Computed values

ZnHgCd2S4 [P3m1, #156] by r²SCAN → V/N 24.0 Å³ per atom
Ru4FeMnTa2 [I4/mmm, #139] by GAM → V/N 14.9 Å³ per atom